First-principles data

compound	space group	system	functional	remark	result
gas-phase reaction TiF2 → TiF + F	-	-	a collision-limit estimate on ωB97M-V//PBE0-D3(BJ)	not checked against measurements	log10 of the upper-bound first-order rate constant (s⁻¹) in the high-pressure limit at 200 °C -51.9; log10 of the upper-bound first-order rate constant (s⁻¹) in the high-pressure limit at 300 °C -40.0; log10 of the upper-bound first-order rate constant (s⁻¹) in the high-pressure limit at 400 °C -31.7
cubic Si	Fd-3m, No. 227	cleavage through a sheet of Ga on Si sites in the (111) plane, 1 Ga per 4 primitive in-plane unit cells (planar density 1.95 × 10¹⁴ cm⁻²), electrically neutral cell, fracture plane between layers initially 2.36 Å apart	r2SCAN meta-GGA	-	largest local moment μ_max for a cleavage gap opened by 2.2 Å without relaxation 0.24 μ_B; maximum atomic moment m_max in the large-separation limit of rigid cleavage 0.26 μ_B
bixbyite In2O3	Ia-3	Mn migration by the interstitial mechanism, path: the lowest for long-range travel, charge +2	r2SCAN meta-GGA	the supercell may bias an open shell's anisotropy; not checked against measurements	dE_m/dε for in-plane biaxial strain, (001) plane (ε > 0 in tension, min. over orientations) -115 meV/%; strain derivative of the migration barrier for biaxial strain in the (001) plane (tensile positive), maximum over orientations -10 meV/%; min. dE_m/dε over orientations (uniaxial stress ∥ [110], tensile ε > 0) -85 meV/%; (∂Em/∂ε)_max over orientations, uniaxial stress along [110], tension positive 47 meV/%
rearranged OH-terminated amorphous InGaZnO4 after adsorption of 6.9 HCl/nm²	-	periodic surface cell, 1.16 nm² in area	r²SCAN+rVV10	a rebuilt layer, which a real surface needn't reach; from a provisional projection; one patch of a glass that a learned potential made	ICOHP averaged over the bonds from added Cl to its Zn neighbours (1 bonded, one or more over 0.6 Å higher than the Cl) -1.96 eV; bond order (ICOBI) averaged over the bonds from added Cl to its Zn neighbours (1 bonded, one or more over 0.6 Å higher than the Cl) 0.29
trigonal Nb2N	P-31m, No. 162	vacancy-assisted W migration, substitutional on the Nb site, paired with V_Nb	r2SCAN meta-GGA	-	net Bader charge of the W atom in the transition state 0.14 e; magnetic moment of W at the transition state 0.0 μ_B; relaxation volume ΔV_rel at the transition state -1.6 Å³; closest W-N contact in the saddle-point configuration 1.99 Å; closest W-Nb contact in the saddle-point configuration 2.55 Å
ligand exchange between [BF2(OH)2]⁻ and HF yielding [BF3(OH)]⁻ and H2O in aqueous solution	-	-	ωB97M-V/SMD//B3LYP-D4 with 12 explicit outer waters	not checked against measurements, and ωB97M-V/SMD's mean absolute error on binding constants is 1.8 log units	decimal logarithm of the equilibrium constant K at 25 °C 4.3; standard molar Gibbs energy of reaction at 25 °C -24.4 kJ/mol
trigonal Te	-	Ta_i	r²SCAN+rVV10 with HSE06 band edges	an unsure finite-size correction; a lower state may be missing; spin-orbit coupling matters here, and is left out; less sure for a partly filled d or f shell; a charge may not be stable; this method missed its lab check	trap level Et − Ev (+3/+2) 0.19 eV; trap depth Ec − Et (+3/+2) 0.42 eV; trap level Et − Ev (+2/+1) 0.40 eV; trap depth Ec − Et (+2/+1) 0.21 eV; trap level Et − Ev (+1/0) 0.45 eV; trap depth Ec − Et (+1/0) 0.17 eV
monoclinic HfO2	P21/c	vanadium (V, which isn't a vacancy) on Hf's site, in its lowest form at each charge	DD-r²SCAN	not checked against measurements	relaxation volume of the defect with charge +1, electron chemical potential at the VBM -4.7 Å³; defect relaxation volume in charge state +1 at EF = E_CBM -3.4 Å³; strain derivative of the defect formation energy, dE_f/dε, for biaxial tension in the (001) plane, q = +1, EF at the VBM 210 meV/%; dE^f/dε under [100] uniaxial tension, charge state +1, EF = EV 78 meV/%
Ru	P63/mmc	(40-43) surface, unreconstructed, terrace ending in a close pair of planes, vicinal to (10-11), second lowest-energy edge termination in PBEsol, whose least coordinated atom is Ru with 6 neighbours	r²SCAN+rVV10 on rescaled PBEsol geometries	not checked against measurements; run without spin, though a magnetic state lies lower	surface formation energy 3.75 J m-2
OH-covered Cu2O(100) (5.6 bridging OH per nm²), a model for native Cu oxide	-	HfCl4 adsorbed on a full inhibitor layer of butylphosphonic acid (bound by BuPO3H2 + OH* → PC4H10O3* + H2O; 5.6 per nm²), less one molecule per cell,, 1.43 nm² of surface per supercell	HSE06-D3(BJ)//r²SCAN+rVV10	not checked against measurements; the adsorbed precursor has a lower state, perhaps behind a barrier; the reference layer relaxed to a lower form	molecular adsorption energy (negative if bound) -0.60 eV
InMe3 adsorbed on amorphous Al2O3 with 7.2 OH per nm²	-	coverage 0.90 per nm², reacted: split into InC2H6 (on O) and CH3 (on Al), 1 In-C bond opened	HSE06-D3//r²SCAN+rVV10	not checked against measurements; one small patch, and a learned potential made the glass; the surface is metastable, as it has a lower form; other products may be lower	reactive adsorption energy from the gas (negative if exothermic) -1.26 eV
surface reaction AlBr(ads) → Al(ads) + Br(ads) on Mo(321)	-	-	harmonic transition-state theory on optB88-vdW//rev-vdW-DF2	the same calculation in rev-vdW-DF2 missed its lab check on barriers	decadic logarithm of the forward rate coefficient in s⁻¹ at 200 °C 11.6; decadic logarithm of the forward rate coefficient in s⁻¹ at 300 °C 11.7; decadic logarithm of the forward rate coefficient in s⁻¹ at 400 °C 11.8; common logarithm of the rate constant of the back reaction in s⁻¹ per site, at 300 °C and unit coverages 7.9; log10 of the reactive sticking coefficient at 300 °C 0.0
single Sc atom on unsupported monolayer hexagonal BN with a six-atom ring hole passivated by 6 H, one per rim atom	-	-	r²SCAN+rVV10	this method missed its lab check	adsorption energy at the most stable site, relative to the isolated atom (positive = bound) 0.82 eV; ΔETS for atom permeation, referenced to the gas-phase atom -0.26 eV; energy at the most stable site relative to bulk Sc 3.38 eV; saddle-point energy for Sc permeation through the sheet, relative to bulk Sc 3.94 eV; ΔE_min (ref. adatom on pristine sheet) -0.17 eV; energy change from an adatom on the pristine sheet to the transition state for crossing the sheet 0.39 eV
HF adsorbed on low-cristobalite SiO2(101) with a surface Si–H density of 4.9 nm⁻²	-	intact molecule, surface coverage 0.61 nm^-2	r²SCAN+rVV10	-	smallest H-acceptor separation among adsorbate-donated F-H···O hydrogen bonds 1.82 Å; largest Δd(F-H) on adsorption 0.015 Å
β-Si3N4	P63/m	B on Si's site next to C on N's site, charge +2, C1 symmetry, local vibrational mode: the 3rd highest of 3	PBEsol at r²SCAN's lattice	may lie within the host's longitudinal optical band	harm. freq. 1134 cm^-1
B–V pair (neutral atoms, isolated)	-	spin-polarized (unrestricted), lowest state found	scalar-relativistic ωB97M-V	unlike r2SCAN's	difference between the numbers of majority- and minority-spin electrons at 0.4 Å 2; difference between the numbers of majority- and minority-spin electrons at 0.45 Å 2; difference between the numbers of majority- and minority-spin electrons at 0.5 Å 2; difference between the numbers of majority- and minority-spin electrons at 0.6 Å 2; difference between the numbers of majority- and minority-spin electrons at 0.7 Å 2; difference between the numbers of majority- and minority-spin electrons at 0.8 Å 2